one Li atom on free-standing monolayer h-BN with a single B vacancy by HSE06+rVV10 on r2SCAN+rVV10 geometries (remark: not checked against measurements; leaving the opening costs more) -> ΔE‡ for passage through the sheet, relative to the landing site 1.70 eV
single Sb adatom on a free-standing pristine 1H-MoS2 monolayer by HSE06+rVV10 on r2SCAN+rVV10 geometries (remark: not checked against measurements) -> ΔE‡ for passage through the sheet, relative to the landing site 5.39 eV
one Zr atom on an unsupported 1H-MoS2 monolayer in which a single Mo is replaced with Nb by r2SCAN+rVV10 (remark: not checked against measurements; assumes that the spin changes freely) -> ΔE‡ for passage through the sheet, relative to the landing site 3.43 eV
1T-PtSe2 monolayer, free-standing, with one top-side Se point vacancy and one Li atom by HSE06+rVV10 on r2SCAN+rVV10 geometries (remark: not checked against measurements) -> E_a for penetration of the sheet from above, from the landing site 1.15 eV, crossing barrier from the lower face to the upper face, with the landed adatom as initial state 1.02 eV
one Zr atom on free-standing monolayer 1H-TaS2 with one Ta vacancy by r2SCAN+rVV10 on rev-vdW-DF2 geometries (remark: not checked against measurements; a trap on the path costs more to leave; leaving the opening costs more; noisy, as this method makes the sheet falsely magnetic) -> ΔE‡ for passage through the sheet, relative to the landing site 0.00 eV
1T-ZrS2 monolayer, free-standing, with one top-side S point vacancy and one Li atom by r2SCAN+rVV10 (remark: not checked against measurements) -> E_a for penetration of the sheet from above, from the landing site 2.21 eV, crossing barrier from the lower face to the upper face, with the landed adatom as initial state 2.12 eV
one Ta atom on a free-standing trigonal-prismatic (1H) WSe2 monolayer missing one Se atom from its upper face by RPBE on r2SCAN+rVV10 geometries (remark: not checked against measurements; from below, a trap on the path costs more to leave; assumes that the spin changes freely) -> E_a for penetration of the sheet from above, from the landing site 4.25 eV, crossing barrier from the lower face to the upper face, with the landed adatom as initial state 0.01 eV
Ti adatom on free-standing 1L 1H-WS2 with a WS6 nanopore (one W and all six S bonded to it absent) by rev-vdW-DF2 on r2SCAN+rVV10 geometries (remark: not checked against measurements; the empty opening is metastable; leaving the opening costs more) -> ΔE‡ for passage through the sheet, relative to the landing site 0.13 eV